DFT results

## amorphous InGaZnO4 with a low mass density of 5.53 g cm⁻³, In atom (bonded to 6 O; 2.69 Å from the defect) at interstitial H (charge -1; as a hydroxyl; nearest metals In at 2.5 Å, In at 2.7 Å, Zn at 2.7 Å, In at 2.7 Å and In at 2.9 Å)
r²SCAN results
remark: not checked against measurements; a learned potential made the glass; metals trap two of the electrons, and in HSE06 such forms are almost never as stable as charge +1; includes a lasting rearrangement of the glass; without the cell's charged background, about 0.2 eV higher per unit of positive charge; with the core hole its sign may differ
initial-state ΔBE(In 1s) vs. the In mean in the defect-free film: -0.10 eV
In 1s binding energy shift without final-state effects, relative to the same atom in the absence of the defect: -0.05 eV